- Zn$_2$PdMg (space group I4/mmm, #139): r2SCAN+rVV10 ρ$_{calc}$ 7.44 g/cm3, energy relative to competing phases 18 meV per atom, cohesive energy per atom 2.84 eV/atom, total DOS at the Fermi energy 0.20 per eV per atom
- RbCrF4 (space group Pbcm): r2SCAN+U ρ$_{calc}$ 3.96 g/cm3, energy relative to competing phases 2 meV per atom
- SnSc$_3$N (space group Pm-3m, #221): r2SCAN+rVV10 ρ$_{calc}$ 5.10 g/cm3, cohesive energy per atom 5.52 eV/atom, total DOS at the Fermi energy 0.565 per eV per atom
- Fe$_4$NdB$_4$ (space group P4$_2$/n, #86): r2SCAN meta-GGA ρ$_{calc}$ 6.98 g/cm3, energy relative to competing phases 47 meV per atom, total DOS at the Fermi energy 0.42 per eV per atom
- ordered Cs$_{0.75}$K$_{0.25}$EuMo$_2$O$_8$ (space group F222, #22): r2SCAN meta-GGA ρ$_{calc}$ 4.97 g/cm3, energy relative to competing phases 6 meV per atom, cohesive energy per atom 5.56 eV/atom
- SrYScTe4 (space group Pnma): r2SCAN meta-GGA ρ$_{calc}$ 5.28 g/cm3, energy relative to competing phases 4 meV per atom, cohesive energy per atom 4.42 eV/atom
- In$_5$Mg$_3$Ba$_2$ (space group P-4m2, #115): r2SCAN meta-GGA ρ$_{calc}$ 5.15 g/cm3, energy relative to competing phases -3 meV per atom, cohesive energy per atom 2.58 eV/atom, total DOS at the Fermi energy 0.39 per eV per atom
- wurtzite indium antimonide: r2SCAN+rVV10 ρ$_{calc}$ 5.67 g/cm3, energy relative to competing phases 9 meV per atom, cohesive energy per atom 2.91 eV/atom; vs lab value: InSb (F-43m): cohesive energy = 523 kJ/mol (enthalpy of atomization); InSb (cubic, F-43m): density = 5.78 g/cm³
- CuBaTeF (space group P4/nmm, #129): r2SCAN meta-GGA ρ$_{calc}$ 6.27 g/cm3, energy relative to competing phases -10 meV per atom, cohesive energy per atom 4.40 eV/atom
- Pt2MnSi (space group Cmcm): r2SCAN meta-GGA ρ$_{calc}$ 13.17 g/cm3, energy relative to competing phases 2 meV per atom, cohesive energy per atom 5.54 eV/atom, total DOS at the Fermi energy 0.23 per eV per atom
- Hg4TeSe3 (space group Pmn21): r2SCAN meta-GGA ρ$_{calc}$ 7.81 g/cm3, energy relative to competing phases 13 meV per atom, cohesive energy per atom 1.70 eV/atom, total DOS at the Fermi energy 0.01 per eV per atom
- Nb$_4$Ca$_5$O$_{15}$ (space group P-3m1, #164): r2SCAN+rVV10 ρ$_{calc}$ 4.48 g/cm3, energy relative to competing phases 93 meV per atom, cohesive energy per atom 6.54 eV/atom
- InLiSi$_2$O$_6$ pyroxene: r2SCAN meta-GGA ρ$_{calc}$ 4.03 g/cm3, energy relative to competing phases 0 meV per atom, cohesive energy per atom 5.67 eV/atom
- Pd$_7$Co (space group I4/mmm, #139): r2SCAN meta-GGA ρ$_{calc}$ 11.43 g/cm3, energy relative to competing phases 11 meV per atom, cohesive energy per atom 4.19 eV/atom, total DOS at the Fermi energy 1.01 per eV per atom
- MgZn2O3 (space group Immm): r2SCAN meta-GGA ρ$_{calc}$ 5.87 g/cm3, energy relative to competing phases 65 meV per atom, cohesive energy per atom 4.21 eV/atom
- RuAsS (space group P2$_1$, #4): r2SCAN+rVV10 ρ$_{calc}$ 7.02 g/cm3, energy relative to competing phases 142 meV per atom, cohesive energy per atom 4.76 eV/atom; vs lab value: RuAsS (arsenopyrite type, P21/c): density = 7.08 g/cm³ (298 K, X-ray density)
- lithium lanthanum tungstate (space group P-1, #2): r2SCAN meta-GGA ρ$_{calc}$ 6.64 g/cm3, energy relative to competing phases -8 meV per atom, cohesive energy per atom 6.43 eV/atom
- trititanium pentoxide (space group C2/m, #12): r2SCAN meta-GGA ρ$_{calc}$ 4.28 g/cm3, energy relative to competing phases 4 meV per atom, total DOS at the Fermi energy 0.25 per eV per atom; vs lab value: density = 4.21 g/cm³ (298 K)
- HfZr4N5 (space group I4/m): r2SCAN meta-GGA ρ$_{calc}$ 8.51 g/cm3, energy relative to competing phases 30 meV per atom, cohesive energy per atom 7.24 eV/atom, total DOS at the Fermi energy 0.32 per eV per atom
- AlTi$_2$ (space group P6$_3$/mmc, #194): r2SCAN meta-GGA ρ$_{calc}$ 4.13 g/cm3, energy relative to competing phases 5 meV per atom, cohesive energy per atom 4.66 eV/atom, total DOS at the Fermi energy 1.00 per eV per atom
- Ir2Ge5 (space group C2/c): r2SCAN meta-GGA ρ$_{calc}$ 10.50 g/cm3, energy relative to competing phases 80 meV per atom, cohesive energy per atom 4.95 eV/atom, total DOS at the Fermi energy 0.31 per eV per atom
- SnCdSbP (space group Cc, #9): r2SCAN+rVV10 ρ$_{calc}$ 5.42 g/cm3, energy relative to competing phases 20 meV per atom, cohesive energy per atom 2.87 eV/atom
- Al$_2$SrSb$_2$O$_7$ (space group R32, #155): r2SCAN+rVV10 ρ$_{calc}$ 4.33 g/cm3, energy relative to competing phases 46 meV per atom, cohesive energy per atom 5.48 eV/atom
- SnCdAg$_2$SeS$_3$ (space group Cm, #8): r2SCAN+rVV10 ρ$_{calc}$ 5.18 g/cm3, energy relative to competing phases 23 meV per atom, cohesive energy per atom 3.28 eV/atom